{"compound": "selenium–ruthenium neutral-atom pair in isolation", "system": "CM-frame energies, classical scattering off the repulsive wall of the lowest electronic state found", "method": "scalar-relativistic CCSD(T)", "remark": "not checked against measurements", "transport cross section at 100 eV [Å²]": 4.44, "transport cross section at 300 eV [Å²]": 2.89, "transport cross section at 1000 eV [Å²]": 1.57, "transport cross section at 3000 eV [Å²]": 0.829}
{"compound": "manganese–bismuth neutral-atom pair in isolation", "system": "CM-frame energies, classical scattering off the repulsive wall of the lowest electronic state found", "method": "scalar-relativistic LDA", "remark": "not checked against measurements", "transport cross section at 100 eV [Å²]": 4.85, "transport cross section at 300 eV [Å²]": 3.05, "transport cross section at 1000 eV [Å²]": 1.67, "transport cross section at 3000 eV [Å²]": 0.913}
{"compound": "chlorine–tellurium neutral-atom pair in isolation", "system": "CM-frame energies, classical scattering off the repulsive wall of the lowest electronic state found", "method": "scalar-relativistic r2SCAN", "remark": "not checked against measurements", "transport cross section at 100 eV [Å²]": 4.60, "transport cross section at 300 eV [Å²]": 2.73, "transport cross section at 1000 eV [Å²]": 1.38, "transport cross section at 3000 eV [Å²]": 0.667}
{"compound": "potassium–rubidium neutral-atom pair in isolation", "system": "CM-frame energies, classical scattering off the repulsive wall of the lowest electronic state found", "method": "scalar-relativistic PBE0", "remark": "not checked against measurements", "transport cross section at 100 eV [Å²]": 4.59, "transport cross section at 300 eV [Å²]": 2.58, "transport cross section at 1000 eV [Å²]": 1.22, "transport cross section at 3000 eV [Å²]": 0.584}
{"compound": "cesium–tantalum neutral-atom pair in isolation", "system": "CM-frame energies, classical scattering off the repulsive wall of the lowest electronic state found", "method": "scalar-relativistic ωB97M-V", "remark": "not checked against measurements", "transport cross section at 100 eV [Å²]": 5.98, "transport cross section at 300 eV [Å²]": 3.81, "transport cross section at 1000 eV [Å²]": 2.15, "transport cross section at 3000 eV [Å²]": 1.21}
{"compound": "phosphorus–antimony neutral-atom pair in isolation", "system": "CM-frame energies, classical scattering off the repulsive wall of the lowest electronic state found", "method": "scalar-relativistic Hartree-Fock", "remark": "not checked against measurements", "transport cross section at 100 eV [Å²]": 4.26, "transport cross section at 300 eV [Å²]": 2.50, "transport cross section at 1000 eV [Å²]": 1.30}
{"compound": "sodium–xenon neutral-atom pair in isolation", "system": "CM-frame energies, classical scattering off the repulsive wall of the lowest electronic state found", "method": "scalar-relativistic LDA", "remark": "not checked against measurements", "transport cross section at 100 eV [Å²]": 3.86, "transport cross section at 300 eV [Å²]": 2.25, "transport cross section at 1000 eV [Å²]": 1.12}
{"compound": "an isolated pair of neutral Si and Lu atoms", "system": "lowest electronic state found, classical scattering by the repulsive part of the potential, by centre-of-mass energy", "method": "scalar-relativistic ωB97M-V", "remark": "not checked against measurements", "transport cross section at 100 eV [Å²]": 3.93, "transport cross section at 300 eV [Å²]": 2.39, "transport cross section at 1000 eV [Å²]": 1.22, "transport cross section at 3000 eV [Å²]": 0.619}
{"compound": "an isolated pair of neutral He and Lu atoms", "system": "lowest electronic state found, classical scattering by the repulsive part of the potential, by centre-of-mass energy", "method": "scalar-relativistic Hartree-Fock", "remark": "not checked against measurements", "transport cross section at 100 eV [Å²]": 1.75, "transport cross section at 300 eV [Å²]": 0.882, "transport cross section at 1000 eV [Å²]": 0.376, "transport cross section at 3000 eV [Å²]": 0.153}
{"compound": "nitrogen–manganese neutral-atom pair in isolation", "system": "CM-frame energies, classical scattering off the repulsive wall of the lowest electronic state found", "method": "scalar-relativistic PBE0", "remark": "not checked against measurements", "transport cross section at 100 eV [Å²]": 1.85, "transport cross section at 300 eV [Å²]": 1.12, "transport cross section at 1000 eV [Å²]": 0.538, "transport cross section at 3000 eV [Å²]": 0.222}
{"compound": "an isolated pair of neutral H and Hg atoms", "system": "lowest electronic state found, classical scattering by the repulsive part of the potential, by centre-of-mass energy", "method": "scalar-relativistic LDA", "remark": "not checked against measurements", "transport cross section at 100 eV [Å²]": 1.23, "transport cross section at 300 eV [Å²]": 0.613, "transport cross section at 1000 eV [Å²]": 0.239, "transport cross section at 3000 eV [Å²]": 0.0878}
{"compound": "barium–osmium neutral-atom pair in isolation", "system": "CM-frame energies, classical scattering off the repulsive wall of the lowest electronic state found", "method": "scalar-relativistic MP2", "remark": "not checked against measurements; far from CCSD(T), as second order isn't enough", "transport cross section at 100 eV [Å²]": 5.56}
{"compound": "sulfur–indium neutral-atom pair in isolation", "system": "CM-frame energies, classical scattering off the repulsive wall of the lowest electronic state found", "method": "scalar-relativistic LDA", "remark": "not checked against measurements", "transport cross section at 100 eV [Å²]": 3.94, "transport cross section at 300 eV [Å²]": 2.41, "transport cross section at 1000 eV [Å²]": 1.28}
{"compound": "niobium–iridium neutral-atom pair in isolation", "system": "CM-frame energies, classical scattering off the repulsive wall of the lowest electronic state found", "method": "scalar-relativistic MP2", "remark": "not checked against measurements; far from CCSD(T), as second order isn't enough", "transport cross section at 100 eV [Å²]": 4.74, "transport cross section at 300 eV [Å²]": 3.26, "transport cross section at 1000 eV [Å²]": 1.95, "transport cross section at 3000 eV [Å²]": 1.09}
{"compound": "arsenic–xenon neutral-atom pair in isolation", "system": "CM-frame energies, classical scattering off the repulsive wall of the lowest electronic state found", "method": "scalar-relativistic ωB97M-V", "remark": "not checked against measurements", "transport cross section at 100 eV [Å²]": 5.25, "transport cross section at 300 eV [Å²]": 3.19, "transport cross section at 1000 eV [Å²]": 1.75, "transport cross section at 3000 eV [Å²]": 0.912}
{"compound": "oxygen–iridium neutral-atom pair in isolation", "system": "CM-frame energies, classical scattering off the repulsive wall of the lowest electronic state found", "method": "scalar-relativistic LDA", "remark": "not checked against measurements", "transport cross section at 100 eV [Å²]": 2.72, "transport cross section at 300 eV [Å²]": 1.74, "transport cross section at 1000 eV [Å²]": 0.939, "transport cross section at 3000 eV [Å²]": 0.459}
{"compound": "hydrogen–tellurium neutral-atom pair in isolation", "system": "CM-frame energies, classical scattering off the repulsive wall of the lowest electronic state found", "method": "scalar-relativistic PBE0", "remark": "not checked against measurements", "transport cross section at 100 eV [Å²]": 1.21, "transport cross section at 300 eV [Å²]": 0.560, "transport cross section at 1000 eV [Å²]": 0.207, "transport cross section at 3000 eV [Å²]": 0.0668}
{"compound": "sodium–mercury neutral-atom pair in isolation", "system": "CM-frame energies, classical scattering off the repulsive wall of the lowest electronic state found", "method": "scalar-relativistic ωB97M-V", "remark": "not checked against measurements", "transport cross section at 100 eV [Å²]": 3.92, "transport cross section at 300 eV [Å²]": 2.33, "transport cross section at 1000 eV [Å²]": 1.19, "transport cross section at 3000 eV [Å²]": 0.592}
{"compound": "an isolated pair of neutral N and Kr atoms", "system": "lowest electronic state found, classical scattering by the repulsive part of the potential, by centre-of-mass energy", "method": "scalar-relativistic MP2", "remark": "not checked against measurements", "transport cross section at 100 eV [Å²]": 2.59, "transport cross section at 300 eV [Å²]": 1.51}
{"compound": "manganese–rubidium neutral-atom pair in isolation", "system": "CM-frame energies, classical scattering off the repulsive wall of the lowest electronic state found", "method": "scalar-relativistic ωB97M-V", "remark": "not checked against measurements", "transport cross section at 100 eV [Å²]": 3.93, "transport cross section at 300 eV [Å²]": 2.41, "transport cross section at 1000 eV [Å²]": 1.30, "transport cross section at 3000 eV [Å²]": 0.651}
{"compound": "hydrogen–iodine neutral-atom pair in isolation", "system": "CM-frame energies, classical scattering off the repulsive wall of the lowest electronic state found", "method": "scalar-relativistic CCSD(T)", "remark": "not checked against measurements", "transport cross section at 100 eV [Å²]": 1.22, "transport cross section at 300 eV [Å²]": 0.568, "transport cross section at 1000 eV [Å²]": 0.210, "transport cross section at 3000 eV [Å²]": 0.0681}
{"compound": "an isolated pair of neutral Ni and Ru atoms", "system": "lowest electronic state found, classical scattering by the repulsive part of the potential, by centre-of-mass energy", "method": "scalar-relativistic PBE0", "remark": "not checked against measurements", "transport cross section at 100 eV [Å²]": 3.74, "transport cross section at 300 eV [Å²]": 2.41, "transport cross section at 1000 eV [Å²]": 1.38, "transport cross section at 3000 eV [Å²]": 0.752}
{"compound": "fluorine–strontium neutral-atom pair in isolation", "system": "CM-frame energies, classical scattering off the repulsive wall of the lowest electronic state found", "method": "scalar-relativistic Hartree-Fock", "remark": "not checked against measurements", "transport cross section at 100 eV [Å²]": 2.80, "transport cross section at 300 eV [Å²]": 1.68, "transport cross section at 1000 eV [Å²]": 0.829, "transport cross section at 3000 eV [Å²]": 0.370}
{"compound": "an isolated pair of neutral Ti and Zr atoms", "system": "lowest electronic state found, classical scattering by the repulsive part of the potential, by centre-of-mass energy", "method": "scalar-relativistic ωB97M-V", "remark": "not checked against measurements", "transport cross section at 100 eV [Å²]": 3.87, "transport cross section at 300 eV [Å²]": 2.43, "transport cross section at 1000 eV [Å²]": 1.31, "transport cross section at 3000 eV [Å²]": 0.647}
{"compound": "iodine–platinum neutral-atom pair in isolation", "system": "CM-frame energies, classical scattering off the repulsive wall of the lowest electronic state found", "method": "scalar-relativistic ωB97M-V", "remark": "not checked against measurements", "transport cross section at 100 eV [Å²]": 5.73, "transport cross section at 300 eV [Å²]": 3.85, "transport cross section at 1000 eV [Å²]": 2.24, "transport cross section at 3000 eV [Å²]": 1.26}
{"compound": "oxygen–ruthenium neutral-atom pair in isolation", "system": "CM-frame energies, classical scattering off the repulsive wall of the lowest electronic state found", "method": "scalar-relativistic r2SCAN", "remark": "not checked against measurements", "transport cross section at 100 eV [Å²]": 2.45, "transport cross section at 300 eV [Å²]": 1.54, "transport cross section at 1000 eV [Å²]": 0.808, "transport cross section at 3000 eV [Å²]": 0.368}
{"compound": "an isolated pair of neutral B and In atoms", "system": "lowest electronic state found, classical scattering by the repulsive part of the potential, by centre-of-mass energy", "method": "scalar-relativistic ωB97M-V", "remark": "not checked against measurements", "transport cross section at 100 eV [Å²]": 2.56, "transport cross section at 300 eV [Å²]": 1.44, "transport cross section at 1000 eV [Å²]": 0.672, "transport cross section at 3000 eV [Å²]": 0.285}
{"compound": "an isolated pair of neutral Hg and Bi atoms", "system": "lowest electronic state found, classical scattering by the repulsive part of the potential, by centre-of-mass energy", "method": "scalar-relativistic MP2", "remark": "not checked against measurements", "transport cross section at 100 eV [Å²]": 6.31, "transport cross section at 300 eV [Å²]": 4.25}
{"compound": "an isolated pair of neutral I and Os atoms", "system": "lowest electronic state found, classical scattering by the repulsive part of the potential, by centre-of-mass energy", "method": "scalar-relativistic LDA", "remark": "not checked against measurements", "transport cross section at 100 eV [Å²]": 5.68, "transport cross section at 300 eV [Å²]": 3.76, "transport cross section at 1000 eV [Å²]": 2.17, "transport cross section at 3000 eV [Å²]": 1.23}
{"compound": "selenium–rhenium neutral-atom pair in isolation", "system": "CM-frame energies, classical scattering off the repulsive wall of the lowest electronic state found", "method": "scalar-relativistic PBE0", "remark": "not checked against measurements", "transport cross section at 100 eV [Å²]": 4.77, "transport cross section at 300 eV [Å²]": 3.09, "transport cross section at 1000 eV [Å²]": 1.74, "transport cross section at 3000 eV [Å²]": 0.974}
{"compound": "an isolated pair of neutral Ru and Ir atoms", "system": "lowest electronic state found, classical scattering by the repulsive part of the potential, by centre-of-mass energy", "method": "scalar-relativistic r2SCAN", "remark": "not checked against measurements", "transport cross section at 100 eV [Å²]": 4.82, "transport cross section at 300 eV [Å²]": 3.32, "transport cross section at 1000 eV [Å²]": 2.00, "transport cross section at 3000 eV [Å²]": 1.13}
{"compound": "magnesium–niobium neutral-atom pair in isolation", "system": "CM-frame energies, classical scattering off the repulsive wall of the lowest electronic state found", "method": "scalar-relativistic r2SCAN", "remark": "not checked against measurements", "transport cross section at 100 eV [Å²]": 3.71, "transport cross section at 300 eV [Å²]": 2.06, "transport cross section at 1000 eV [Å²]": 0.998, "transport cross section at 3000 eV [Å²]": 0.468}